DFT results

With r2SCAN ΔSCF on r2SCAN+rVV10 geometries, we obtain for a Cl atom (in Cl3GaHHfO2; bonded to Hf; one of 3 alike) of the adsorbed product of the step Ga-O-H* + HfCl4 → Ga-O-HfCl3* + HCl (earlier: GaMe3 binds at O-H and loses Me as CH4, then H2O replaces the grafted group's Me with OH, releasing CH4 (twice)) on α-cristobalite SiO2(101) with 4.9 single silanols per nm² (coverage 0.61 per nm²) (remark: not checked against measurements; the product may have lower forms) a core-level Cl 2p3/2 binding-energy shift (relative to Cl bonded to Hf in gaseous HfCl4) of -1.78 eV, an initial-state part of the Cl 2p3/2 shift (relative to Cl bonded to Hf in gaseous HfCl4) of -1.08 eV and a final-state (screening) part of the Cl 2p3/2 shift (relative to Cl bonded to Hf in gaseous HfCl4) of -0.70 eV.

With ωB97M-V//PBE0-D3(BJ), we obtain for the gas-phase reaction GeMe3(OMe) → GeMe3 + OMe (remark: not checked against measurements) a bond dissociation enthalpy at 298 K of 384.8 kJ/mol, a Gibbs energy of reaction at 298 K and 1 bar of 336 kJ/mol, a Gibbs energy of reaction at 500 K and 1 bar of 301 kJ/mol and a Gibbs energy of reaction at 700 K and 1 bar of 267 kJ/mol.

Calculations on polar o-HfO₂ (Pca21) with 12.5% Al on the cation sublattice in adjacent-site clusters and 3.12% compensating vacancies on the O sublattice (stress-free, Hf28Al4O62 cell, lowest unconstrained path found for polarization reversal in 32 formula units) with r2SCAN (remark: not checked against measurements) yield a switching barrier of 42.2 meV per formula unit.

With TASK, we obtain for a vacant Ge site near the interface between a pseudomorphic Si₀.₅Ge₀.₅ layer and its Si(001) substrate (0.7 Å into the Si0.5Ge0.5 from interface 1, at a site bonded to 1 Ge + 3 Si) (remark: one site in one model; a nearby site is lower; a lower state of another sort isn't counted; includes a wider rearrangement of the stack; the same calculation in HSE06 missed its lab check) a transition level above valence band of Si0.5Ge0.5 (0/-1) of 0.30 eV and a transition level above valence band of Si0.5Ge0.5 (-1/-2) of 0.27 eV.

Calculations on an In atom (with a share of the trapped electrons; neighbours O at 2.13, 2.15, 2.21, 2.40 and 2.43 Å; nearest metal In at 2.84 Å; 3.62 Å from the defect) at interstitial H (charge -1; as a hydroxyl; nearest metals Zn at 2.4 Å, Zn at 2.5 Å, In at 2.6 Å, Zn at 3.0 Å and Ga at 3.4 Å) in amorphous InGaZnO4 with HSE06 on r2SCAN geometries (remark: such values missed their lab check, which had only other elements; a learned potential made the glass; metals trap two of the electrons, and in HSE06 such forms are almost never as stable as charge +1) yield a quadrupole coupling C_Q of ¹¹⁵In of 202 MHz and a field-gradient asymmetry η of 0.49.

With r2SCAN-D4//ωB97X-D3(BJ), we obtain for the gas-phase dissociation Zr(MeCp) → Zr + MeCp (remark: not checked against measurements; a ground state's spin is unsure; an atom's spin-orbit lowering may be too small) a bond dissociation energy at 0 K of 4.19 eV.

Calculations on methoxo(methyl)bis(methylcyclopentadienyl)hafnium adsorbed on a full inhibitor layer of acetylacetone (enol) (bound by Hacac → C5H7O2* + ½ H2; 2.7 per nm²), less one molecule per cell, on W(110) (clean surface) (1.48 nm² cell, gas at 10 Pa) with transition-state theory on r2SCAN+rVV10 (remark: not checked against measurements; with estimated vibrations) yield a log10 of the equilibrium fractional coverage by the intact molecule, ignoring reactions (250 °C) of -0.1.

Calculations on Ca-doped, O-deficient tetragonal ZrO₂ (P42/nmc) with Ca on 3.12% of cation sites and compensating vacancies on 1.56% of O sites (clamped to the polar phase's (001) plane at -1% biaxial strain, in its own lowest orientation, one quasi-random Zr31CaO63 cell) with r2SCAN+rVV10 (remark: this method missed its lab check) yield an energy relative to the polar Pca21 film of 13.9 meV per formula unit.

Calculations on the gas-phase ion-pair formation e⁻ + MoO(Me-amd)2 → MoO(Me-amd)⁺ + Me-amd⁻ + e⁻ (Me-amd: N,N'-dimethylacetamidinato) with B2GP-PLYP-D3(BJ)//ωB97X-D3(BJ) (remark: not checked against measurements) yield a thermochemical threshold energy at 0 K of 9.33 eV.

Calculations on an Al monovacancy in corundum (aluminium oxide) (net spin 1 μB at charge -2 and 0 μB at charge -3) with HSE06 yield a mass-weighted displacement ΔQ between the charge states (-2/-3) of 1.50 amu^½ Å and a largest displacement of an atom between the charge states (-2/-3) of 0.16 Å.

With ωB97M-V/C-PCM//B3LYP-D4, we obtain for HO₂⁻ oxidation of the germanium–hydrogen bond of GeF₃-H in aqueous medium (3 further explicit waters, etchant at 1 mol/L, multistep oxidation) (remark: this method missed its lab check; the change with temperature is unreliable; probably too high, as this functional overestimates saddles with a long O-O bond; ωB97M-V's barriers for Ge and SiGe are far above those from measured etch rates) a log10 of the Eyring rate per bond in s⁻¹ (80 °C, 1 mol/L of etchant) of -4.3.

With r2SCAN, we obtain for an oxygen divacancy (V(O)–V(O)) in beta-gallia (on the O site with 3 Ga neighbours at a mean 1.91 Å and the O site with 3 Ga neighbours at a mean 1.87 Å, net spin 1 μB at charge +3 and 0 μB at charge +2, in a metastable form at charge +3) (remark: one charge is never the lowest (negative U); the pair isn't bound at some charges; one charge would lose its carrier to a band; such values missed their lab check) an effective phonon energy (charge +3, along the +3/+2 configuration coordinate) of 19 meV, a relaxation energy (charge +2, from the geometry of charge +3) of 1.39 eV, a Huang Rhys factor (charge +2, from the geometry of charge +3) of 47, an effective phonon energy (charge +2, along the +3/+2 configuration coordinate) of 25 meV and an emission width at 0 K (electron capture at charge +3) of 0.51 eV.

With r2SCAN on HSE06 geometries, we obtain for a nitrogen–silicon divacancy (V(N)–V(Si)) in beta-trisilicon tetranitride (charge +1, spin 1, on the N site with 3 Si at a mean 1.73 Å, about C1 symmetry, nucleus: Si with 4 N at 1.70 to 1.75 Å, 1.7 Å from the atom with the most spin) a net spin on the atom (in its Voronoi cell) of -0.003 electrons.

Calculations on initially bare anatase TiO2(101), after replacing 2.6 O per nm² by 2 Cl each (1.16 nm² cell) with r2SCAN+rVV10 yield a number of broken back bonds in the cell of 0.0.

Calculations on Si(nPr)(OMe)3 adsorbed on bare Mo(110) (coverage 0.65 per nm², reacted: split into SiC5H13O2 (on Mo) and CH3O (on Mo), 1 Si-O bond opened) with r2SCAN+rVV10 (remark: this method missed its lab check; other products may be lower) yield a reactive adsorption energy from the gas (negative if exothermic) of -2.48 eV.

Calculations on solid Ni(C4H11NO)(acac)2 (C4H11NO has SMILES CN(C)CCO) (molecular crystal, space group P-1, 2 formula units per primitive cell) with rev-vdW-DF2 (remark: this method missed its lab check on differences between like compounds) yield a change in zero-point energy on sublimation of -6.2 kJ/mol.